Simulation summary

Crystal	System	Method	Remark	Energy of the sextet relative to the doublet [kJ/mol]	Energy of the quartet relative to the doublet [kJ/mol]
gaseous Fe(triaz)3	triaz: 1,3-diisopropyltriazenido	PBE0-D3(BJ)	a ground state's spin is unsure	-1.6	30.2